compound; symmetry; case; method; remark; result
Ti4RuAg (110); P4/mmm; 8.5 Å thick layer; GGA-PBEsol; -; work function 4.16 eV
SrZnSn2; P21/m; (110) surface, 9.8 Å film; HISS; doubtful: it includes the strain energy of another functional's geometry; surface energy 0.56 J/m2
K3OBr (100); P4/mbm; 18.2 Å thick layer; BLYP; -; ionization energy 1.52 eV
NbMnCoGa (110); F-43m; 10.4 Å thick layer; GGA-PBEsol; -; surface energy 2.32 J/m2
La3Y2Sn3; P6_3/mcm; Y_Sn^{0} defect, 32-atom supercell, referenced to the pure elements; SCAN+rVV10; doubtful: it includes the strain energy of another functional's geometry; defect formation energy 2.97 eV
Rh5Cu (110); P4/mmm; 7.6 Å thick layer; r2SCAN+rVV10+SOC; -; surface energy 2.92 J/m2
Fe2PtPdNi2 (101); P4/mmm; 10.2 Å thick layer; GGA-PBEsol; -; work function 4.68 eV
BeTlSbCl6; P3; 2D sheet, 2-layer slab; rVV10; doubtful; electron affinity 1.96 eV
Cr2CoNi5; I4/mmm; -; r2SCAN meta-GGA; doubtful; "density of states within about 0.4 eV of the Fermi level 1.030 states/eV per atom; spin polarisation near the Fermi level 77.23 %; shear modulus (Hill average) 85.18 GPa; Young's modulus (Hill average) 222.4 GPa; highest zone-centre vibration of the computed cell 302.2 cm⁻¹; largest spin moment on one atom 2.699 μB"
Pd2Te3; R-3; -; r2SCAN meta-GGA; -; "lattice constant a 7.097 Å; lattice constant c 16.87 Å"
NaLaTl2I6; R3; In_Tl defect (site 1 of 2), In doping level: 25%; HSE06 hybrid DFT; -; "calculated widest gap near the Fermi level 3.668 eV; calculated gap between filled and empty levels 3.668 eV"
L12 Pd3Sn; Pm-3m; (311) surface, 7.2 Å film; r2SCAN meta-GGA; -; surface energy 1.51 J/m2